We ran HISS on a Si vacancy near the interface of SiO2 on 4H-SiC(1-100) (3.7 Å into the 4H-SiC from interface 1, at a site bonded to 4 C) (remark: one site in one model; the defect moves or rebonds away from this site; the same calculation in HSE06 missed its lab check) and found that its U_eff = E(q+1) + E(q−1) − 2E(q) at q = +1 is 0.92 eV, its U_eff = E(q+1) + E(q−1) − 2E(q) at q = 0 is -0.23 eV and its U_eff = E(q+1) + E(q−1) − 2E(q) at q = -1 is 0.69 eV.